Calculated properties

1. hydrogen interstitial (H_i) in the vicinity of the monolayer WS$_2$/a-HfO$_2$ interface, 0.4 Å into the monolayer WS2 from interface 1, bonded to 1 O at charge +1, bonded to 1 Hf at charge -1: HSE06+D3(BJ) (remark: one site in one model; one charge is only metastable; this method missed its lab check) ε(+1/0) − E$_{VBM}$ (monolayer WS$_2$) 3.98 eV, (+1/0) thermodynamic charge transition level referenced to the conduction-band minimum of monolayer WS$_2$, positive downward -1.91 eV, (+1/0) charge transition level above the a-HfO$_2$ VBM 5.23 eV, E$_C$ − E$_t$ (+1/0, a-HfO$_2$) 0.32 eV